{"compound": "CH3C adsorbed on Ni-terminated δ-Ni2Si(100) (axes b < a < c)", "method": "rev-vdW-DF2", "minimum adsorbate–surface C–Ni distance [Å]": 1.89, "minimum adsorbate–surface C–Si distance [Å]": 1.90, "intra-adsorbate C–C bond length [Å]": 1.50, "longest carbon-hydrogen bond length in the adsorbate [Å]": 1.16}
{"compound": "wurtzite ZnO", "space_group": "P63mc", "system": "Sn on Zn's site, charge +2, atom: O with 1 Sn at 1.97 Å and 3 Zn at 2.07 to 2.09 Å, 2.0 Å from the defect", "method": "HSE06 ΔSCF on r²SCAN geometries", "remark": "such values missed their lab check", "change in oxygen 1s binding energy from its perfect-crystal value [eV]": 1.95}
{"compound": "L10 TiGa", "space_group": "P4/mmm", "method": "LAK", "remark": "not checked against measurements", "Sharvin conductance per unit area through the (001) plane [×10¹⁵ S/m²]": 0.611, "Sharvin conductance per unit area through the (100) plane [×10¹⁵ S/m²]": 0.751, "Sharvin conductance per unit area through the (110) plane [×10¹⁵ S/m²]": 0.817, "Sharvin conductance per unit area through the (101) plane [×10¹⁵ S/m²]": 0.736, "Sharvin conductance per unit area through the (111) plane [×10¹⁵ S/m²]": 0.806, "orientation-averaged ballistic conductance per unit area [×10¹⁵ S/m²]": 0.753}
{"compound": "Hf3Cu4Si2 (hafnium copper silicide)", "space_group": "P-62m", "system": "after r2SCAN structural relaxation", "method": "HSE06", "Sharvin conductance per unit area through the (0001) plane [×10¹⁵ S/m²]": 0.258, "Sharvin conductance per unit area through the (10-10) plane [×10¹⁵ S/m²]": 0.264, "Sharvin conductance per unit area through the (11-20) plane [×10¹⁵ S/m²]": 0.259, "Sharvin conductance per unit area through the (10-11) plane [×10¹⁵ S/m²]": 0.280}
{"compound": "amorphous Si3N4 with 4.3 NH2 and 4.3 NH per nm²", "system": "reaction N-H* + MoO2Cl2 → N-MoO2Cl* + HCl at a full inhibitor layer of 2,2,6,6-tetramethyl-3,5-heptanedione (enol) (bound by Hthd + NH2* → C11H19O2* + NH3; 1.7 per nm²), 1.16 nm² cell", "method": "rev-vdW-DF2//r²SCAN+rVV10", "remark": "not checked against measurements; its edge-sharing tetrahedra may be unusually reactive; one patch of a glass that a learned potential made; the slab has a lower form", "overall reaction energy, separated reactants to separated products [eV]": 1.17}
{"compound": "random bcc W0.75Mo0.25 alloy", "method": "r²SCAN", "a [Å]": 3.165, "average Mo-Mo nearest-neighbor distance [Å]": 2.739, "average Mo-W bond length [Å]": 2.739, "average W-W nearest-neighbor distance [Å]": 2.742}
{"compound": "clean (001)-oriented C54 TiSi2 surface", "system": "C atom (in C4F3; bonded to 2 C, and to Si and Ti of the surface) of reacted hexafluorobutadiene (split into C4F3 (on Si and Ti) and 3 × F (on Ti)), surface concentration Γ = 0.64 nm⁻²", "method": "RPBE ΔSCF on r²SCAN+rVV10 geometries", "remark": "its lab check passed, but had no case like this; the thin slab distorts; the surface is metastable, as it has a lower form; other products may be lower", "binding energy E_b of the carbon 1s level with respect to the Fermi energy after calibration to one experimental line [eV]": 283.60}
{"compound": "a 3-atom Ag cluster on bare AlN(10-10)", "system": "unreacted with the surface", "method": "r²SCAN+rVV10", "remark": "this method missed its lab check; the heaped form may be barely stable, or a saddle", "energy of the heaped or upright form less the flat-lying form [eV]": 0.89}
{"compound": "amorphous 2:1:1 indium-gallium-zinc oxide", "system": "O atom (bonded to 2 In and 1 Ga; 3.11 Å from the defect) at interstitial H (charge +1; as a hydroxyl; nearest metals In at 2.7 Å, In at 2.7 Å, In at 2.8 Å, In at 3.2 Å and Ga at 3.4 Å)", "method": "r²SCAN", "remark": "such values missed their lab check; a learned potential made the glass; the sign means little, as η is near 1", "¹⁷O quadrupolar coupling constant C_Q [MHz]": -4.76, "EFG asymmetry parameter η": 0.99}
{"compound": "the gas-phase reaction Al(CH3CH(CH2)CH3)2Cl → Al(CH3CH(CH2)CH3)2 + Cl", "method": "a collision-limit estimate on r²SCAN-D4//PBE0-D3(BJ) with Lindemann falloff", "remark": "not checked against measurements", "lg(k_upper / s⁻¹) at 300 °C, 100 Pa of N2": -29.4}
{"compound": "gas-phase reaction cyclo[C(O)CH2CHCHCHCHCHCH] → cyclo[C(O)CH2CHCHCHCHCCH] + H", "method": "a collision-limit estimate on ωB97M(2)//PBE0-D3(BJ) with Lindemann falloff", "remark": "not checked against measurements; a species has a lower, rearranged form", "lg(k_upper / s⁻¹) at 300 °C, 100 Pa of N2": -20.6}
{"compound": "In-doped wurtzite Al0.83Sc0.17N with In on 16.7% of cation sites", "system": "σ = 0, Al32Sc8In8N48 SQS (one configuration), homogeneous P reversal, wurtzite → h-BN-like → inverted wurtzite", "method": "r²SCAN+rVV10", "volume per cation at the transition state [Å³]": 22.29, "c/a ratio at the transition state": 1.277, "theoretical VBM–CBM gap (at the transition state) [eV]": 2.5}